Computed values

Crystal	Symmetry	Case	Method	Remark	Formation energy [eV]
ZrSnS2Te2	P-3m1	neutral H interstitial, 24-atom cell, from the pure elements	r²SCAN+D3(BJ)	-	0.68
trigonal Cd2Zn4SeTe5	P3m1	neutral Cd vacancy (site 1 of 2), 36-atom supercell, referenced to the pure elements	DFT (PBEsol)	-	1.81
hexagonal Ni3AgIn2	P-6m2	neutral Ni vacancy, 36-atom supercell, referenced to the pure elements	PET-OMat-S (machine-learned potential)	-	0.91
Mg3Cd5Te8	Pm	neutral Mg vacancy (site 1 of 3), 32-atom cell, from the pure elements	DFT-LDA	doubtful: it includes the strain energy of another functional's geometry	4.06
Ca2Ir4ZnGa3	P-4m2	neutral Ir vacancy (site 2 of 3), 40-atom cell, from the pure elements	HSE06 hybrid DFT	doubtful: it includes the strain energy of another functional's geometry	1.43
rhombohedral Ga6AsSb5	R3	neutral Sb vacancy (site 2 of 3), 24-atom supercell, referenced to the pure elements	HSE06 hybrid DFT	doubtful: it includes the strain energy of another functional's geometry	3.25
La3Zn8In3	C2/m	neutral La-on-In antisite (8-fold site), 28-atom cell, from the pure elements	r²SCAN+D3(BJ)	doubtful: it includes the strain energy of another functional's geometry	0.77
Hf3SnN2	P63/mmc	neutral N vacancy, 36-atom cell, from the pure elements	DFT (PBEsol)	-	3.51
triclinic Zr8ZnN4	P-1	neutral Zn self-interstitial, 26-atom supercell, referenced to the pure elements	PET-OMat-S (machine-learned potential)	-	1.31
hexagonal Ru5Rh	P-6m2	neutral Ru vacancy (site 1 of 3), 54-atom supercell, Rh-rich conditions	DFT (PBEsol)	-	2.97
monoclinic Al2Ge2O7	P21/m	neutral Ge vacancy (site 1 of 2), 44-atom supercell, referenced to the pure elements	MS-B86bl	doubtful: it includes the strain energy of another functional's geometry	8.02
trigonal Y2Pd6P3	P31m	neutral P self-interstitial, 33-atom supercell, referenced to the pure elements	r²SCAN-L	doubtful: it includes the strain energy of another functional's geometry	0.32